Computed values

| formula | case | theory | remark | q for E_VBM ≤ EF ≤ E_CBM in a-In3GaZn2O8 [e] |
|---|---|---|---|---|
| Ga_i near the a-HfO2/a-In3GaZn2O8 interface | 0.1 Å into the amorphous HfO2 from interface 2, bonded to 5 O at charge +3 | TASK | one site in one model; shallow levels aren't counted; includes a wider rearrangement of the stack | 3 |